Q: What does MACE-MPA-0 (machine-learned potential) give for cubic Ti₇Ge [Pm-3]?
A: The minimum optical phonon frequency ω_min at the Γ point (imaginary modes negative) is 102.2 cm^-1.